Simulation summary

CO2 (space group P4_2/mnm, #136), at a pressure of 4 GPa / HSE06+D3 / cell parameter a: 3.973 Å / unit cell dimension c: 4.491 Å / ρ_calc: 2.062 g cm⁻³ / nearest-neighbor distance averaged over all atoms: 1.160 Å / shortest C–X distance (X in the first shell): 1.160 Å / longest C–neighbour distance in the first coordination sphere: 1.160 Å [experimental value: CO2 (dry ice, Pa-3) at ambient pressure: density = 1560 kg/m³, or 1.56 g/cm³]
HgIn2PbI3Cl (space group P1), Cm order with 42% unlike pairs / DFT-r2SCAN / cell parameter a: 4.571 Å / lattice constant b: 7.080 Å / unit cell dimension c: 10.14 Å / ρ_calc: 6.016 g cm⁻³ / nearest-neighbor distance averaged over all atoms: 3.170 Å
YWN3 (space group C2/m) / DFT-HSE06 / cell parameter a: 13.69 Å / lattice constant b: 3.541 Å / unit cell dimension c: 5.900 Å / ρ_calc: 7.316 g cm⁻³ / nearest-neighbor distance averaged over all atoms: 1.945 Å / lattice angle β of the conventional cell: 92.90 °
C12H8N2Te4 (space group P-1, #2), under biaxial strain of +1% in the (001) plane / r2SCAN+D3(BJ) / cell parameter a: 3.497 Å / lattice constant b: 9.457 Å / unit cell dimension c: 10.52 Å / ρ_calc: 3.371 g cm⁻³ / nearest-neighbor distance averaged over all atoms: 1.345 Å / shortest Te–X distance (X in the first shell): 1.704 Å
Ti2CuAl2 (space group I4mm, #107), under biaxial strain of +2% in the (001) plane / DFT-r2SCAN / cell parameter a: 2.904 Å / unit cell dimension c: 18.10 Å / ρ_calc: 4.639 g cm⁻³ / nearest-neighbor distance averaged over all atoms: 2.679 Å / shortest Al–X distance (X in the first shell): 2.527 Å / longest Al–neighbour distance in the first coordination sphere: 2.904 Å
Hg3Be5S7Se (space group P3m1, #156) / DFT-HSE06 / cell parameter a: 3.685 Å / unit cell dimension c: 25.21 Å / ρ_calc: 5.321 g cm⁻³ / nearest-neighbor distance averaged over all atoms: 2.200 Å / shortest Hg–X distance (X in the first shell): 2.449 Å / longest Hg–neighbour distance in the first coordination sphere: 2.515 Å
Ag3Rh3Ir6Al4 (space group Cm, #8), at a pressure of 8 GPa / DFT-r2SCAN / cell parameter a: 10.66 Å / lattice constant b: 7.926 Å / unit cell dimension c: 7.147 Å / ρ_calc: 13.97 g cm⁻³ / nearest-neighbor distance averaged over all atoms: 2.545 Å / shortest Al–X distance (X in the first shell): 2.466 Å
PtCo3Ga4 (space group R3, #146), ferromagnetic order / DFT-r2SCAN / cell parameter a: 6.660 Å / unit cell dimension c: 8.152 Å / ρ_calc: 10.35 g cm⁻³ / nearest-neighbor distance averaged over all atoms: 2.406 Å
La4PtPS2 (space group P2/m, #10) / DFT-r2SCAN / cell parameter a: 7.350 Å / lattice constant b: 4.200 Å / unit cell dimension c: 7.361 Å / ρ_calc: 6.535 g cm⁻³ / nearest-neighbor distance averaged over all atoms: 2.984 Å / lattice angle β of the conventional cell: 109.0 °
Ag2Al (space group Cmmm, #65), +1% [010] uniaxial strain / DFT-r2SCAN / cell parameter a: 4.216 Å / lattice constant b: 12.60 Å / unit cell dimension c: 3.720 Å / ρ_calc: 8.156 g cm⁻³ / nearest-neighbor distance averaged over all atoms: 2.776 Å / shortest Al–X distance (X in the first shell): 2.763 Å [experimental value: unstrained Ag2Al (Mg type (hP2), P63/mmc): density = 8.12 g/cm³]
Ni2AgSn6 (space group C2/m, #12) / DFT-r2SCAN / cell parameter a: 12.93 Å / lattice constant b: 4.190 Å / unit cell dimension c: 9.144 Å / ρ_calc: 8.005 g cm⁻³ / nearest-neighbor distance averaged over all atoms: 2.666 Å / lattice angle β of the conventional cell: 128.3 °
BiZnPTe (space group R-3m), -0.5% biaxial strain in the (0001) plane / HSE06+D3 / cell parameter a: 4.110 Å / unit cell dimension c: 41.90 Å / ρ_calc: 7.038 g cm⁻³ / nearest-neighbor distance averaged over all atoms: 2.726 Å / shortest Bi–X distance (X in the first shell): 2.981 Å / longest Bi–neighbour distance in the first coordination sphere: 3.064 Å
chalcopyrite CuGaS2, under biaxial strain of -1.2% in the (110) plane / DFT-HSE06 / cell parameter a: 5.350 Å / unit cell dimension c: 10.41 Å / ρ_calc: 4.403 g cm⁻³ / nearest-neighbor distance averaged over all atoms: 2.285 Å / shortest S–X distance (X in the first shell): 2.278 Å / longest S–neighbour distance in the first coordination sphere: 2.315 Å [experimental value: unstrained CuGaS2 (gallite, I-42d): density = 4.4 g/cm³ (calculated from crystal cell); unstrained CuGaS2 (tetragonal, I-42d): a = 5.36, c = 10.49 Å]
Fe2NiB (space group I-4, #82), +0.5% [001] uniaxial strain / DFT-r2SCAN / cell parameter a: 8.531 Å / unit cell dimension c: 4.255 Å / ρ_calc: 7.774 g cm⁻³ / nearest-neighbor distance averaged over all atoms: 2.129 Å / shortest B–X distance (X in the first shell): 2.114 Å / longest B–neighbour distance in the first coordination sphere: 2.232 Å
ZrSnSSe3 (space group Cm, #8) / r2SCAN+D3(BJ) / cell parameter a: 13.93 Å / lattice constant b: 3.761 Å / unit cell dimension c: 6.594 Å / ρ_calc: 5.198 g cm⁻³ / nearest-neighbor distance averaged over all atoms: 2.619 Å / lattice angle β of the conventional cell: 117.6 °
Sr4Te3S (space group Pm-3m) / DFT-r2SCAN / cell parameter a: 6.572 Å / ρ_calc: 4.477 g cm⁻³ / nearest-neighbor distance averaged over all atoms: 3.286 Å